{"formula": "rearranged form of bare monoclinic HfO2(001), then modified (O replaced by 2 Br: 0.9 per nm²)", "case": "recoil ejection of HfBr from the surface, kick along the outward normal to the group HfBr as a whole with ligands that it shared with its neighbours, which has 5 Hf-O and 2 Br-Hf bonds to the surface and whose Hf lies 1.92 Å below the highest atom, 1.06 nm² cell at 0 K, one trajectory after a recoil of 20.49 eV", "xc": "r²SCAN molecular dynamics", "potential energy change ΔV at 14.5 fs along the trajectory [eV]": 1.63, "potential energy change ΔV at 28.95 fs along the trajectory [eV]": 3.54, "potential energy change ΔV at 41.56 fs along the trajectory [eV]": 4.95, "potential energy change ΔV at 57.33 fs along the trajectory [eV]": 6.44, "potential energy change ΔV at 76.38 fs along the trajectory [eV]": 7.89, "potential energy change ΔV at 94.59 fs along the trajectory [eV]": 9.60}